Simulation summary

Within ωB97X-D3(BJ), the first-order saddle point on the gas-phase protolysis pathway from CrO2Cl2 + HI to CrO2ClI + HCl (singlet path) is found to have a d(Cr–Cl) of the breaking bond of 2.32 Å, a Cr–Cl Mayer BO (bond being broken) of 0.76, a d(H–I) of the breaking bond of 1.73 Å, a H–I Mayer BO (bond being broken) of 0.68, a length of the developing chromium–iodine bond of 2.80 Å and a MBO(Cr···I) for the bond being formed of 0.66.
Within ωB97X-D3(BJ), the gas-phase ligand exchange CrO2Cl2 + SiH2Cl2 → CrH(O)2Cl + SiHCl3 is found to have a Cr–Cl bond distance (reacting bond, first reactant) of 2.11 Å, a Mayer bond order of the reacting Cr-Cl bond in the first reactant of 1.05, a Hirshfeld charge q_Cr in reactant 1 of 0.70 e, a reacting Si-H bond distance in reactant 2 of 1.47 Å, a MBO(Si–H) for the reacting bond in the second reactant of 0.94 and a Hirshfeld charge on Si in the second reactant of 0.35 e.